Mg₂ZnTe₃(010) slab (Cc), film thickness 13.4 Å; HSEsol; calculated band gap: 2.94 eV
SrCa3Ag4 (Pmm2), neutral Ag vacancy (next to 2 Ag, 5 Ca and 2 Sr), 32-atom cell; HSE06; density of states within about 0.4 eV of the Fermi energy: 0.488 states/eV per atom
In₂Te(100) slab (Cmcm), film thickness 8.7 Å; HSE06; calculated band gap: 0.00 eV
TaPd₉InGa (I4/mmm); MACE-MPA-0 (machine-learned potential); Debye temperature from elastic wave velocities: 321.6 K
NiCuIn₃ (P3m1), In-site Pb (PbIn) (next to 3 Cu, 6 In and 2 Ni), 1 out of 18; r²SCAN+SOC; density of states within about 0.4 eV of the Fermi energy: 0.272 states/eV per atom
MgSiO₃ post-perovskite (Cmcm); BEEF-vdW; calculated largest spacing between adjacent energy levels near the Fermi level: 5.297 eV; calculated gap between the highest occupied and lowest unoccupied levels: 5.297 eV [lab value: MgSiO3 (enstatite, Pbca): band gap 8.8 eV (300 K, normal-incidence specular reflectance)]
Hf₅TiCN₅ (Pm); optB88-vdW; density of states within about 0.4 eV of the Fermi energy: 0.314 states/eV per atom
Sc₅S₂ (C2/c); PBEsol (remark: without LO-TO splitting); highest-frequency Γ mode without LO–TO splitting: 345 cm⁻¹